First-principles data

compound	space group	functional	c$_V$(298 K) [J g⁻¹ K⁻¹]
AgMg2InS4	I-42m	DFT-r2SCAN	0.450
ordered Cs$_{0.5}$Li$_{0.5}$F	C2/c	DFT-r2SCAN	0.486
Mg$_4$W$_2$O$_9$	C2/c	r2SCAN+U	0.456
Fr$_2$NaCmBr$_6$	Fm$\bar{3}$m	r2SCAN+rVV10	0.205
MgWO$_4$	C2/c	r2SCAN+rVV10	0.395
K3LiSi4	Pnma	DFT-r2SCAN	0.765
KSbSeS	P-1	r2SCAN+rVV10	0.350
CaTi2SnO6	Amm2	DFT-r2SCAN	0.553
Sr4N2HBr	R-3m	DFT-r2SCAN	0.380
KAlH4P4O14	P-1	r2SCAN+rVV10	0.784
KNaO	P4/nmm	DFT-r2SCAN	0.873
Ca2ZnP2	Cmc21	DFT-r2SCAN	0.553
ZnIn$_2$TeSe$_3$	P1	r2SCAN+rVV10	0.254
RbBaPO$_4$	Pnma	DFT-r2SCAN	0.406
ordered Hf$_{0.25}$Zr$_{0.75}$O$_2$	I$\bar{4}$2m	DFT-r2SCAN	0.390
AgInW$_2$O$_8$	C2/c	DFT-r2SCAN	0.315
rock-salt RbI	Fm$\bar{3}$m	r2SCAN+rVV10	0.233
C$_{12}$H$_{16}$MgO$_8$	P2$_1$/c	r2SCAN+rVV10	1.15
MgW$_4$O$_{12}$	P1	r2SCAN+U	0.331
orthorhombic BaF$_2$	-	DFT-r2SCAN	0.397
ordered Hg$_{0.125}$Cd$_{0.875}$Te	F$\bar{4}$3m	r2SCAN+rVV10	0.194
BaYGe$_4$N$_7$	P6$_3$mc	DFT-r2SCAN	0.381
SrZnAs$_2$O$_7$	P2$_1$/c	DFT-r2SCAN	0.490
BaZrN2	P4/nmm	DFT-r2SCAN	0.320